Computed values

formula & symmetry & system & functional & remark & result & lab value \\
\hline
corundum-type In2O3 & R-3c & (0001) surface, 9.7 Å film & PBE & - & electron affinity 5.03 eV & In2O3 (Ia-3): electron affinity 4.5 eV \\
AlB$_3$Sb$_3$As & R3m & - & PBEsol & - & energy of mixing from AlB3Sb4 and AlB3As4 in the P-43m structure 31.84 meV/atom & - \\
CuSn$_4$(110) & Ccce & film thickness 11.1 Å & PBEsol & - & surface energy 0.57 J/m² & - \\
YB6 & Pm-3m & neutral Y vacancy, 28-atom cell, Y-rich & r2SCAN & doubtful: it includes the strain energy of another functional's geometry & formation energy 2.96 eV & - \\
SnPb$_3$ & P3m1 & - & LAK & - & volume 44.2 Å³ per atom & - \\
tetragonal potassium antimony hexafluoride & P4$_2$/mcm & - & PBEsol & - & calculated band gap 5.24 eV & - \\
YGa$_2$ & P6/mmm & Sn atom occupying a Ga lattice site, x_Sn = 6.25% & optB86b-vdW & - & density of states within about 0.4 eV of the Fermi level 0.422 states/eV per atom & - \\
SnGe$_3$S$_4$ & Pm & neutral S vacancy defect (site 2 of 4), 32 atoms per supercell & rev-vdW-DF2 & - & mean outward shift of the defect site's first shell of neighbours -0.333 Å; largest shift of a host atom 0.433 Å & - \\
Pb2Ge2Se2STe3 & Cm & - & LDA & - & volume 25.8 Å³ per atom & - \\
InGa2As3 & P3m1 & (11-20) surface, 4.2 Å film & PBE & - & mean distance to the nearest neighbour 2.477 Å; distance between the film's outermost nuclei 2.866 Å; shortest distance between two atoms 2.440 Å & - \\
In2PAs & R3m & (11-20) surface, 8.5 Å film & PBEsol+D3 & - & electron affinity 3.89 eV & - \\
SnGe$_2$SiO$_8$ & Pm & - & PBE & - & mean electron effective mass 0.24 electron masses & - \\
TaVNb2O10 & P1 & - & PBE & - & volume 13.8 Å³ per atom & - \\
Tl2SnF6 & P-3m1 & - & LDA & doubtful: it includes the strain energy of another functional's geometry & formation energy -2.35 eV per atom & - \\
Li4ClF3 & Pm-3m & - & r2SCAN+D3(BJ)-ATM & - & mean electronic relative permittivity 2.242; long-wavelength refractive index (mean over directions) 1.497; birefringence (extraordinary less ordinary index) 0.000 & - \\
MoSi2-type Hf2Cu & I4/mmm & (001) surface, 5.6 Å film & PBEsol & doubtful: it includes the strain energy of another functional's geometry & surface energy 2.65 J/m² & - \\
rock-salt aluminium nitride(110) & - & film thickness 8.6 Å & MEAM (force field) & - & surface energy 2.70 J/m² & - \\
Pt3Li2 & C2/m & - & PBEsol & - & calculated band gap 0.00 eV & - \\
antifluorite dirubidium telluride & - & P atom occupying a Te lattice site, site fraction 1/8 & r2SCAN & - & substitution energy 3.44 eV & - \\
RuCoAl(001) & Cmcm & film thickness 4.2 Å & PET-OMat-S (machine-learned potential) & - & surface energy 1.73 J/m² & - \\
TiCuAl$_2$(110) & P4/mmm & film thickness 8.1 Å & PBE & - & density of states within about 0.2 eV of the Fermi level 0.579 states/eV per atom & - \\
CsNaAu$_2$ & P4/mmm & - & LDA & - & density of states within about 0.2 eV of the Fermi level 0.080 states/eV per atom & - \\
KBiO$_3$ (potassium bismuthate) & R$\bar{3}$c & - & PBEsol & - & volume 14.7 Å³ per atom & - \\
orthorhombic LaScO3 & Pnma & (100) surface, 11.5 Å film & B3LYP & - & ionization potential 6.66 eV & - \\